DFT results

crystal; case; method; remark; result
the reaction Ta(CH3O)3N* + H* → Ta(CH3O)2N* + CH3OH* on N-terminated ε-TaN(10-11); -; harmonic transition-state theory on optB88-vdW//rev-vdW-DF2; "the same calculation in rev-vdW-DF2 missed its lab check on barriers; the saddle is only one stage's, and another may be higher; DFT didn't follow the whole path"; "200 °C forward rate constant per site at unit coverages, log10(k/s⁻¹) -9.6; 300 °C forward rate constant per site at unit coverages, log10(k/s⁻¹) -5.6; 400 °C forward rate constant per site at unit coverages, log10(k/s⁻¹) -2.8; log10(k_rev/s⁻¹) at 300 °C, per site at unit coverages 4.8"
gas-phase ion-pair formation e⁻ + AcOtBu → OtBu⁻ + CH3CO⁺ + e⁻; parent molecule: tert-butyl acetate; B2GP-PLYP-D3(BJ)//ωB97X-D3(BJ); not checked against measurements; thermodynamic energy threshold E_thr at 0 K 9.26 eV
gas-phase reaction GaH3(C2H4) → GaH3 + C2H4; -; r2SCAN-D4//PBE0-D3(BJ); "this method missed its lab check; a ligand is only loosely held"; bond strength as the dissociation enthalpy at T = 298 K 42.8 kJ mol⁻¹
clean (110) surface of RuAl; "surface Al atom (bonded to 6 Ru and 3 Al, and to Cl of the adsorbate; level with the adsorbate-free surface's top heavy atom; one of 2 alike) beside reacted Cl2 (split into 2 × Cl (on Al and Ru)), coverage 1.00 × 10¹⁴ cm⁻²"; r2SCAN ΔSCF on r2SCAN+rVV10 geometries; "its lab check passed, but had no case like this; other products may be lower"; "Al 2p3/2 binding energy shift relative to the substrate peak 0.70 eV; Al 2p3/2 initial-state shift vs. the substrate line 0.83 eV; final-state component of the Al 2p3/2 CLS (referenced to the substrate line) -0.13 eV"